{"compound": "TaTiC", "space_group": "Imma, no. 74", "system": "partner: MgO(001)", "method": "r2SCAN+rVV10", "work of adhesion to the MgO(001) surface from r2SCAN with the rVV10 van der Waals correction [J m-2]": 2.24, "Wad/W_coh with MgO(001) (r²SCAN+rVV10)": 0.44, "specific interfacial energy σ with the (001) face of MgO calculated using r2SCAN+rVV10 [J m-2]": 1.54}
{"compound": "SnTi3N", "space_group": "Pm-3m, no. 221", "system": "partner: MgO(001)", "method": "r2SCAN+rVV10", "work of adhesion to the MgO(001) surface from r2SCAN with the rVV10 van der Waals correction [J m-2]": 2.49, "Wad/W_coh with MgO(001) (r²SCAN+rVV10)": 0.74}
{"compound": "Ru3TiZrSc", "space_group": "P4mm, no. 99", "system": "partner: MgO(001)", "method": "r2SCAN+rVV10", "work of adhesion to the MgO(001) surface from r2SCAN with the rVV10 van der Waals correction [J m-2]": 2.55}
{"compound": "Sb4As3", "space_group": "R-3m", "method": "r2SCAN+rVV10", "work of adhesion to the MgO(001) surface from r2SCAN with the rVV10 van der Waals correction [J m-2]": 0.33}
{"compound": "Al7Zn3Re20", "space_group": "P4/mmm, no. 123", "method": "r2SCAN+rVV10", "work of adhesion to the MgO(001) surface from r2SCAN with the rVV10 van der Waals correction [J m-2]": 2.70, "Wad/W_coh with MgO(001) (r²SCAN+rVV10)": 0.55}
{"compound": "AlZnHf6", "space_group": "Fm-3m, no. 225", "system": "partner: MgO(001), face: (0 0 1)", "method": "r2SCAN+rVV10", "work of adhesion to the MgO(001) surface from r2SCAN with the rVV10 van der Waals correction [J m-2]": 2.26, "Wad/W_coh with MgO(001) (r²SCAN+rVV10)": 0.52}
{"compound": "Sn2Sc6N", "space_group": "Fm-3m, no. 225", "system": "partner: MgO(001)", "method": "r2SCAN+rVV10", "work of adhesion to the MgO(001) surface from r2SCAN with the rVV10 van der Waals correction [J m-2]": 1.35}
{"compound": "α-WB", "system": "partner: MgO(001)", "method": "r2SCAN+rVV10", "work of adhesion to the MgO(001) surface from r2SCAN with the rVV10 van der Waals correction [J m-2]": 1.79, "specific interfacial energy σ with the (001) face of MgO calculated using r2SCAN+rVV10 [J m-2]": 2.58}